Mg4AgCu (space group I422, No. 97), (100) surface, 9.7 Å thin film; r²SCAN; mean nearest-neighbour (NN) spacing: 2.700 Å; extent of the slab's atomic coordinates along the surface normal: 8.316 Å; shortest interatomic distance d_min: 2.664 Å
HfWTi2O8 (space group Cmmm), (010) surface, 10.0 Å film; GGA-PBEsol; computed E_gap: 0.0 eV
MnCo5Al4 (space group P4/mmm, No. 123), neutral interstitial C atom, 40-atom supercell, referenced to the pure elements; MACE-MPA-0 (machine-learned potential); formation energy: 1.7 eV
Ti2VC3 (space group I4/mmm, No. 139), (100) surface, 6.0 Å thin film; HSE; D(E) averaged from about 0.2 eV below to about 0.2 eV above EF: 0.384 states/eV per atom
V2WSi6 (space group C222), (001) surface, 6.4 Å film; r2SCAN+rVV10; WF: 4.2 eV
stannite copper cadmium germanium selenide; r2SCAN0 (remark: doubtful); computed largest eigenvalue gap in the neighborhood of the Fermi level: 1.681 eV; vs experimental value: band gap 1.29 eV (stannite, 300 K, indirect)
Fe2Pt3 (space group Fdd2), (100) surface, 9.2 Å film; HSEsol; WF: 5.2 eV
CaInCl3 (space group Cmcm, No. 63), Pb substitutional on In, 1 out of 6; r2SCAN+rVV10; a-axis lattice constant: 3.999 Å; unit cell dimension b: 13.39 Å; length of lattice vector c: 10.36 Å; lattice volume change on a per-atom basis: 0.437 %
La4AuZn2Al (space group C2/m, No. 12); r²SCAN; ΔEf: -0.5 eV per atom
Pt2NiCu3 (space group C2/m, No. 12), Fe substitutional on Pt, 1 out of 12; r²SCAN; highest spin moment of any atom: 3.293 μB
titanium monosulfide (space group P-6m2, No. 187), Re substitutional on Ti, 1 out of 18; GGA-PBEsol; ΔE_sub: 3.6 eV
Pd5AgZn4 (space group P4/mmm, No. 123), (101) surface, 11.4 Å thin film; r²SCAN; mean nearest-neighbour (NN) spacing: 2.586 Å; extent of the slab's atomic coordinates along the surface normal: 10.70 Å; shortest interatomic distance d_min: 2.502 Å